{"formula": "CuAl4P7", "sg": "I41/a", "xc": "HSE06", "calculated min. direct gap [eV]": 1.37}
{"formula": "monoclinic Cu4 Mg4 Ni1 O9", "sg": "Cm", "xc": "HSE06", "calculated min. direct gap [eV]": 3.40, "crystal density [g/cm^3]": 5.29, "energy above the convex hull of competing phases [meV/atom]": 28}
{"formula": "Li2SiN2", "sg": "I-42d", "xc": "HSE06", "calculated min. direct gap [eV]": 5.32}
{"formula": "cubic O1 Se1 Zr1", "sg": "P2_13", "xc": "HSE06", "calculated min. direct gap [eV]": 3.61, "calculated Eg^SOC [eV]": 2.80}